Simulation summary

## monoclinic HfO₂ (No. 14), W_{Hf}-S_{O}, charge -1, spin 3/2, on the O site with 3 Hf at a mean 2.08 Å, about C1 symmetry, nucleus: Hf with 7 O at 1.99 to 2.28 Å, 3.84 Å from the atom with the most spin
HSE06 results
Voronoi atomic spin population ρ: 0.027 electrons
local s-channel spin population (PAW-sphere projection): 0.001 electrons
spin-up minus spin-down p occupation in the atom's PAW sphere: 0.001 electrons
d-orbital spin population in the atom's PAW sphere: 0.027 electrons

## Mo3Al (Pm-3n), P trapped at a vacancy of Al, P next to 12 Mo
RPBE on rescaled r2SCAN geometries results
remark: not checked against measurements
ZPE-uncorrected E_bind(P_i–vacancy) with attraction taken as positive: 7.33 eV
vacancy trap binding energy for the phosphorus interstitial (attraction positive, r2SCAN ZPVE included): 7.36 eV

## amorphous indium-gallium oxide (1:2 In:Ga), In atom (neighbours O at 2.08, 2.12, 2.19, 2.21, 2.21 and 2.45 Å; nearest metal Ga at 3.28 Å; 5.79 Å from the defect) at an O vacancy holding one H (charge 0; as H on metal; the missing O was bonded to 1 In and 2 Ga; nearest metals Ga at 1.7 Å, Ga at 1.9 Å, Ga at 3.0 Å, Ga at 3.2 Å and In at 3.3 Å)
HSE06 on r2SCAN geometries results
remark: a learned potential made the glass; it may ionize in a larger cell; this form is never the stable one in HSE06
l = 0 component of the spin population in the atom's PAW augmentation sphere: 0.004 electrons
on-site p spin magnetisation within the PAW radius: 0.001 electrons
d-orbital spin population in the atom's PAW sphere: 0.001 electrons

## hydroxylated (0001) surface of hexagonal La₂O₃ with 10.0 OH groups per nm², surface O atom (bonded to 3 La, and to Hf of the adsorbate; 0.3 Å below the adsorbate-free surface's top heavy atom) beside the adsorbed product of the step O-H* + O-Hf(C5H5)(NMe2)2* → (O)2Hf(C5H5)(NMe2)* + HNMe2 (earlier: HfCp(NMe2)3 binds at O-H and loses NMe2 as HNMe2), surface coverage 0.83 nm⁻²
r2SCAN on r2SCAN+rVV10 geometries results
remark: one of several forms of this termination; the surface is metastable, as it has a lower form; the product may have lower forms; a little less sure, as it converged slowly
final-state Bader charge of O, including the core-hole charge: -0.79 e

## cubic ZrC (No. 225), vacancy-mediated migration of tin, substituting for Zr, as a complex with a vacant Zr site
r2SCAN results
remark: not checked against measurements; a lower path may be missing; activation energies built on it missed their lab check
migration barrier in all three dimensions: 5.49 eV
highest transition-state energy among the impurity hops, referenced to the ground-state impurity–vacancy complex: 3.87 eV

## cubic diamond (C), N_{C}-Ge_{C}, charge 0, spin 1/2, about Cs symmetry, nucleus: C with 4 C at 1.53 to 1.55 Å, 2.34 Å from the atom with the most spin, mean of 2 alike
HSE06 results
smallest-magnitude principal component of the carbon-13 HFC tensor: 37.3 MHz
A(¹³C) principal value (second largest in magnitude): 37.6 MHz
largest-magnitude principal component of the carbon-13 HFC tensor: 47.6 MHz
core-polarization contribution to the ¹³C isotropic hyperfine coupling constant: -2.45 MHz

## the aqueous cleavage of the Si-N bond of Si(OSiH3)3-NHSiH3 (a cluster model of silicon oxynitride) by H2F3⁻, 3 further explicit waters, etchant at 1 mol/L, associative path
r2SCAN-D4/SMD//B3LYP-D4 results
remark: this method missed its lab check
ΔG_PC relative to isolated reactants (T = 25 °C): -28.8 kJ/mol

## AlN with dual cation substitution by Ca (8.33%) and Ti (8.33%) in the layered-hexagonal (h-BN-type) phase, layers held planar, epitaxially strained to the (0001) plane of the wurtzite phase at 0% biaxial strain, single Al₄₀Ca₄Ti₄N₄₈ SQS
LDA results
remark: not checked against measurements
total energy difference with respect to the wurtzite-phase film: 323.6 meV per formula unit

## amorphous HfO₂/amorphous InGaZnO₄ heterostructure, Hf atom (bonded to 7 O at 1.93 to 2.40 Å; bonded to the added O; 3.9 Å into the amorphous HfO2 from the interface) at interstitial O (charge +1; spin moment 1 μB; 4.2 Å into the amorphous HfO2 from the interface) in a stack
HSE06 ΔSCF results
remark: atoms' shifts narrowly missed their lab check; one small model of the interface; the mean of any spin-split line; includes a wider rearrangement of the stack; atoms move off their sites; the frozen core made Hf's shifts 21% too large in test molecules
ΔBE (Hf 4f, same atom, with defect minus without): -0.26 eV

## bare Rh(100) following iodine adsorption, 7.0 × 10¹⁴ cm⁻² I added, removal of one surface atom as RhI3(g), 1.15 nm² surface cell
r2SCAN+rVV10 results
remark: not checked against measurements; an upper bound; its electronic state is in doubt; r2SCAN+rVV10's magnetism here may be an artefact
removal energy of the most easily removed site found, with surface species providing any ligands: 7.09 eV

## splitting of adsorbed C2 into 2 adsorbed carbon atoms on the (0001) face of Ti₅Si₃ terminated by silicon and titanium
harmonic transition-state theory on rev-vdW-DF2 results
remark: this method missed its lab check on barriers; the program warned about an electronic state; an adsorbed atom has sunk below the surface
log10 of the rate constant of the forward reaction in s⁻¹ at 200 °C: 9.4
log10 of the rate constant of the forward reaction in s⁻¹ at 300 °C: 10.1
log10 of the rate constant of the forward reaction in s⁻¹ at 400 °C: 10.5
common logarithm of the rate constant of the back reaction in s⁻¹ per site, at 300 °C and unit coverages: -21.8

## aqueous conversion of [Ru(C6H4O2)2(OH)(H2O)]²⁻ (octahedral, doublet, ligand bound by 4 phenolic O) to [Ru(C6H4O2)2(OH)(H2O)2]²⁻ (octahedral, doublet, ligand bound by 3 phenolic O), balanced by liquid water; ligand, in any protonation state: catecholate
PBE0-D3(BJ)/SMD//B3LYP-D4 with no outer waters results
remark: not checked against measurements
standard free energy change ΔG° at 25 °C: 35.1 kJ/mol

## the aqueous cleavage of the Si-O bond of SiF3-OZr(OH)3 (a cluster model of a silicate of Zr) by water, 3 further explicit waters, in pure water, associative path
ωB97M-V/SMD//B3LYP-D4 results
remark: this method missed its lab check; includes the metal's uptake of water; the metal may hold too few waters; forms with a further bridge, which can be much lower, were left out
reactant complex (RC) electronic energy relative to infinitely separated reactants: -96.6 kJ/mol
electronic energy of TS1 (Si–O bond formation and H transfer) relative to the separated reactants: -76.1 kJ/mol
relative electronic energy of the first intermediate (adduct, separated reactants = 0): -117.8 kJ/mol
TS2 electronic energy (2 × H transfer, vs. free reactants): -69.1 kJ/mol
E_elec rel. to isolated reactants (2nd intermediate, adduct): -100.3 kJ/mol
ΔE_el(TS3, Si–O formation) vs. separated reactants: -74.3 kJ/mol

## interstitially incorporated Sn in amorphous ZrO₂, q = 0, ensemble mean over amorphous models, lowest-energy site in each
r2SCAN+rVV10 on r2SCAN geometries results
remark: not checked against measurements; a learned potential made the glass
solution energy relative to bulk Sn: 2.34 eV
solution energy relative to a free Sn atom: -1.05 eV

## GaN with dual cation substitution by Mg (6.25%) and W (2.08%) in the layered-hexagonal (h-BN-type) phase, layers held planar, cell and ions relaxed to zero stress, single Ga₄₄Mg₃WN₄₈ SQS cell
r2SCAN+rVV10 results
mean Ga charge state from Bader partitioning, positive for electron loss: 1.70 e
mean Mg charge state from Bader partitioning, positive for electron loss: 1.71 e
mean W charge state from Bader partitioning, positive for electron loss: 2.53 e
mean N charge state from Bader partitioning, positive for electron loss: -1.72 e

## HfF₄(100) slab, reaction Hf* + 4 F* + 4 CF3COOH(g) → Hf vacancy + Hf(CF3COO)4(g) + 4 HF(g) at a top Hf atom (originally bonded to 6 F), 1.52 nm² surface cell
rev-vdW-DF2//r2SCAN+rVV10 results
remark: r2SCAN+rVV10 missed its lab check on which materials etch
overall reaction energy per atom removed: 3.61 eV

## baddeleyite (ZrO₂), Hᵢ-Ca_{Zr}, charge 0, spin 1/2, about C1 symmetry, nucleus: Ca with 1 H at 2.21 Å and 7 O at 2.22 to 2.50 Å, part of the defect, 2.5 Å from the atom with the most spin
HSE06 results
remark: this charge is never the stable one
quadrupole coupling constant e²qQ/h of ⁴³Ca: -1.58 MHz
electric field gradient asymmetry parameter: 0.84
Voronoi atomic spin population ρ: 0.006 electrons
spin-up minus spin-down p occupation in the atom's PAW sphere: 0.002 electrons
d-orbital spin population in the atom's PAW sphere: 0.002 electrons

## aqueous cleavage of the Sn-O bond of Sn(OH)3-OZn(OH)(H2O)2 (a cluster model of an oxide of In, Ga, Zn or Sn, such as IGZO or ITO) by H2O2 (keeping its O-O bond), 1 M etchant, 3 more waters treated explicitly, bond from the metal to the incoming group forms first
PBE0-D3(BJ)/SMD//B3LYP-D4 results
remark: this method missed its lab check; includes the metal's uptake of water; the metal may hold too few waters; forms with a further bridge, which can be much lower, were left out
ΔG_PC relative to isolated reactants (T = 25 °C): -63.4 kJ/mol

## elementary step HCOOH* → HCOO* + H* on the Ru(0001) surface precovered by 3.1 Me-amd nm⁻², 1.59 nm² cell, Me-amd: N,N'-dimethylacetamidinate
r2SCAN+rVV10//rev-vdW-DF2 results
remark: the same calculation in rev-vdW-DF2 missed its lab check on clean surfaces' barriers; any barrier to entering the layer is left out; the top lies below the separated reactants or products
TS energy vs. gas-phase reactant: -0.69 eV

## single Pd adatom at a B-type step on Pd(111)
RPBE results
remark: the same calculation in r2SCAN+rVV10 missed its lab check on metal adatoms; the slab's magnetism may be an artefact
adsorption energy at the step foot, relative to the free atom (negative = bound): -2.780 eV

## substitutional lithium on an tantalum site in a-Ta₅₀C₂₅N₂₅, averaged over sites
PBEsol on r2SCAN geometries results
remark: not checked against measurements; a learned potential made the glass
substitutional energy with respect to bulk lithium and bulk tantalum: 0.90 eV

## the reaction CHCHCCCH* → C2H2* + CHCC* on Co/Si-terminated CoSi2(110)
harmonic transition-state theory on optB88-vdW//rev-vdW-DF2 results
remark: the same calculation in rev-vdW-DF2 missed its lab check on barriers
common logarithm of the rate constant of the back reaction in s⁻¹ per site, at 300 °C and unit coverages: 1.3

## Mo-doped α-Ga₂O₃ (space group R-3c), 1.56% Mo on the Ga sublattice, 6.5×10²⁰ cm⁻³, periodic array of neutral dopants, at the undoped r2SCAN lattice, site symmetry 3
r2SCAN results
remark: not checked against measurements
mean Mo nearest-neighbour bond length: 2.088 Å
minimum nearest-neighbor bond length d_min of Mo: 2.065 Å
largest distance from Mo to a nearest neighbor: 2.111 Å
displacement of the Mo atom from its ideal lattice site: 0.05 Å
spin magnetic moment per dopant atom: 3 Bohr magnetons
average nearest-neighbor distance of the replaced atom in the undoped crystal: 1.999 Å

## dangling bond on a germanium atom with two Ge and one O nearest neighbors, in the vicinity of the Al₂O₃/Ge(001) interface, 0.3 Å into the Ge from interface 2, the lower (001) face of Ge against Al2O3, total charge 0, reaction: Ge-H + HF → Ge-F + H2
r2SCAN + transition-state theory with a kT/h prefactor results
remark: one path at one site in one model; the reactants have a lower arrangement; not checked against measurements
decadic logarithm of the forward rate constant in 1/s, corrected for zero-point energy, at 125 °C: -2.0
decadic logarithm of the forward rate constant in 1/s, corrected for zero-point energy, at 400 °C: 4.3

## bare Cu(111), Cl atom (bonded to Al, and to Cu of the surface; Cl-Al 2.20 Å, Cl-surface Cu 2.60 Å) of intact adsorbed Al2Cl6, coverage 1.14 per nm²
RPBE ΔSCF on r2SCAN+rVV10 geometries results
remark: its lab check passed, but had no case like this; partly dissociated, with a bond stretched by over 18%; at best metastable, as a reacted form is lower
Cl 2p3/2 BE (vs. E_F, one-point calibration to experiment): 198.56 eV

## rutile SnO₂, N_{O}-Al_{Sn}, charge -1, spin 1/2, about C2v symmetry, nucleus: O with 3 Sn at 2.05 to 2.07 Å, 3.22 Å from the atom with the most spin, mean of 2 alike
r2SCAN on HSE06 geometries results
remark: in a test radical the isotropic part was over 25% off the all-electron value
Fermi contact hyperfine coupling a_iso of ¹⁷O: 2.77 MHz
electron–nuclear dipolar coupling constant T for ¹⁷O (A∥ = A_iso + 2T): 0.33 MHz

## hydroxylated wurtzite ZnO(101̄0) with 3.0 terminal OH, 3.0 bridging OH and 3.0 H₂O per nm², C atom (in C4H10AlO; bonded to 3 H and C; one of 2 alike) of the adsorbed product of the step O-H* + AlMe2(OiPr) → O-AlMe(OiPr)* + CH4, surface coverage 0.75 nm⁻²
r2SCAN on r2SCAN+rVV10 geometries results
remark: the product may have lower forms
atoms-in-molecules (AIM) charge on C in the ground state: 0.06 e
final-state Bader charge of C, including the core-hole charge: -1.13 e
extra electrons in the adsorbate's Bader volumes with the core hole relative to the ground state (overestimate of charge transfer): 0.09

## non-crystalline InGaZnO₄, Ga atom (neighbours O at 1.80, 1.81 and 1.94 Å; nearest metal Zn at 2.89 Å; 1.78 Å from the defect) with the most spin in its sphere at an O vacancy holding one H (charge 0; as H on metal; the missing O was bonded to 2 Ga and 1 Zn; nearest metals Ga at 1.7 Å, Ga at 1.8 Å, Zn at 2.0 Å, Zn at 3.8 Å and In at 3.8 Å)
HSE06 on r2SCAN geometries results
remark: a learned potential made the glass; it may ionize in a larger cell; this form is never the stable one in HSE06
l = 0 component of the spin population in the atom's PAW augmentation sphere: 0.114 electrons
on-site p spin magnetisation within the PAW radius: 0.117 electrons
d-orbital spin population in the atom's PAW sphere: 0.009 electrons

## (CH₃)₂NNH₂* → CH₃N(CH₂)NH₂* + H* on Mo(110) already carrying 2.9 × 10¹⁴ (CH₃)₃CN/cm², surface cell area 1.75 nm²
RPBE//rev-vdW-DF2 results
remark: the reactant is unbound in this method, so this means little
forward barrier E_a,fwd, referenced to the adsorbed reactant: 0.97 eV

## amorphous gallium-zinc oxide (1:2 Ga:Zn), O atom (bonded to 3 Ga; 2.84 Å from the defect) at an O vacancy (charge 0; the missing O was bonded to 2 Ga and 1 Zn; nearest metals Zn at 1.5 Å, Ga at 1.9 Å, Ga at 2.4 Å, Ga at 2.9 Å and Zn at 3.2 Å)
r2SCAN results
remark: not checked against measurements; a learned potential made the glass; includes a lasting rearrangement of the glass; with the core hole its sign may differ
initial-state contribution to the O 1s binding energy shift from the average over O atoms in the defect-free film: 0.29 eV
O 1s BE shift (initial state only, same atom, defective minus pristine): 0.32 eV

## amorphous indium-gallium oxide (1:5 In:Ga), O atom (bonded to 3 Ga; 3.85 Å from the defect) at interstitial H (charge -1; as a hydroxyl; nearest metals Ga at 2.3 Å, Ga at 2.5 Å, Ga at 2.6 Å, Ga at 2.7 Å and Ga at 2.7 Å)
HSE06 on r2SCAN geometries results
remark: such values missed their lab check; a learned potential made the glass; metals trap two of the electrons, and in HSE06 such forms are almost never as stable as charge +1; includes a lasting rearrangement of the glass
C_Q(¹⁷O): 4.69 MHz

## CHF₃ on clean Si₀.₅Ge₀.₅(100)-p(2×2) with buckled dimers, not dissociated, surface concentration 0.82E14 cm-2
ωB97M-V//r2SCAN+rVV10 results
remark: the same calculation in r2SCAN+rVV10 missed its lab check; one random arrangement of the alloy
adsorption energy (negative if bound): -0.31 eV